AlPtY<sub>2</sub> (space group P2<sub>1</sub>/m) was studied in r2SCAN, where its Drude plasma energy ħΩ_p equals 2.97 eV, its RMS Fermi velocity equals 3.47 ×10⁵ m/s, its figure of merit ρ<sub>0λ</sub> equals 20.6 ×10⁻¹⁶ Ω m², its lowest plasma frequency ω<sub>p</sub> equals 2.20 eV, its ω<sub>p</sub>,max equals 3.40 eV and its resistivity scaling figure of merit ρλ for the best axis equals 15.8 ×10⁻¹⁶ Ω m². Bi<sub>3</sub>In<sub>3</sub>Ca<sub>2</sub> (space group Pmmm) was studied in r2SCAN+rVV10, where its Drude plasma energy ħΩ_p equals 5.72 eV, its RMS Fermi velocity equals 9.27 ×10⁵ m/s, its figure of merit ρ<sub>0λ</sub> equals 14.8 ×10⁻¹⁶ Ω m², its lowest plasma frequency ω<sub>p</sub> equals 4.91 eV, its ω<sub>p</sub>,max equals 6.29 eV and its resistivity scaling figure of merit ρλ for the best axis equals 12.8 ×10⁻¹⁶ Ω m². InNi<sub>3</sub> (space group Pm-3m) was studied in r2SCAN, where its Drude plasma energy ħΩ_p equals 4.52 eV, its RMS Fermi velocity equals 3.93 ×10⁵ m/s, its figure of merit ρ<sub>0λ</sub> equals 11.4 ×10⁻¹⁶ Ω m² and its spin polarisation of the current equals 10 %. Ni<sub>4</sub>CoNb (space group F-43m) was studied in r2SCAN, where its Drude plasma energy ħΩ_p equals 2.26 eV, its RMS Fermi velocity equals 2.50 ×10⁵ m/s, its figure of merit ρ<sub>0λ</sub> equals 25.9 ×10⁻¹⁶ Ω m² and its spin polarisation of the current equals 37 %. CoMnTi (space group Imma) was studied in r2SCAN, where its Drude plasma energy ħΩ_p equals 3.32 eV, its RMS Fermi velocity equals 3.31 ×10⁵ m/s, its figure of merit ρ<sub>0λ</sub> equals 16.4 ×10⁻¹⁶ Ω m², its lowest plasma frequency ω<sub>p</sub> equals 3.02 eV, its ω<sub>p</sub>,max equals 3.58 eV and its resistivity scaling figure of merit ρλ for the best axis equals 14.5 ×10⁻¹⁶ Ω m². ScCoNiIn (space group F-43m) was studied in r2SCAN, where its Drude plasma energy ħΩ_p equals 3.83 eV, its RMS Fermi velocity equals 4.83 ×10⁵ m/s and its figure of merit ρ<sub>0λ</sub> equals 16.8 ×10⁻¹⁶ Ω m². Within r2SCAN, FeCrY<sub>2</sub> (space group R3m) is found to have a Drude plasma energy ħΩ_p of 2.03 eV, an RMS Fermi velocity of 2.11 ×10⁵ m/s, a figure of merit ρ<sub>0λ</sub> of 28.0 ×10⁻¹⁶ Ω m², a lowest plasma frequency ω<sub>p</sub> of 0.42 eV, an ω<sub>p</sub>,max of 2.47 eV and a resistivity scaling figure of merit ρλ for the best axis of 19.1 ×10⁻¹⁶ Ω m². AgMg<sub>2</sub>Sc<sub>2</sub> (space group I4/mmm) was studied in r2SCAN, where its Drude plasma energy ħΩ_p equals 3.88 eV, its RMS Fermi velocity equals 4.36 ×10⁵ m/s, its figure of merit ρ<sub>0λ</sub> equals 15.4 ×10⁻¹⁶ Ω m², its lowest plasma frequency ω<sub>p</sub> equals 2.85 eV, its ω<sub>p</sub>,max equals 4.30 eV and its resistivity scaling figure of merit ρλ for the best axis equals 13.1 ×10⁻¹⁶ Ω m².